With DFT (PBEsol), we obtain for CuZn (Pm-3m, cubic) (on the lattice of AuZn) a DOS within ~0.2 eV of EF of 0.280 states/eV per atom and an avg. Fermi velocity vF of 13.10 10⁵ m/s.
Calculations on Zn2GaIn3O8 (R-3m) (+2.4% biaxial strain in the (0001) plane, other dimensions held) with r2SCAN meta-GGA yield a theoretical band gap Eg of 1.79 eV.
Calculations on PtNiGeSi (P21, monoclinic) (-2.25% uniaxial strain along [100], other dimensions held) with DFT-LDA yield a DOS within ~0.2 eV of EF of 0.401 states/eV per atom, a ΔE vs. the undeformed cell of 5.650 meV/atom and a uniaxial tensile stress (negative in compression) of -5.984 GPa.
With r2SCAN meta-GGA, we obtain for Al2InGaS6 (P-6m2, hexagonal) a ΔEf of -0.70 eV/atom.
With MACE-MPA-0 (machine-learned potential), we obtain for Rb4Cl3Br (Pmmm, orthorhombic) (remark: without LO-TO splitting) a highest optical phonon frequency at Γ of 162 cm-1.
Calculations on a freestanding sheet of VTe2 with HSEsol yield a maximum atom-resolved spin moment of 1.362 Bohr magnetons.
Calculations on AlB3N4 (Imm2) (at 1 GPa) with SevenNet-0+D3(BJ) (machine-learned potential) yield a mean atomic volume of 9.4 A^3/atom.
With DFT (PBE), we obtain for Ga5AlP6 (Cm, monoclinic) (-2% uniaxial strain along [010]) a theoretical band gap Eg of 1.47 eV.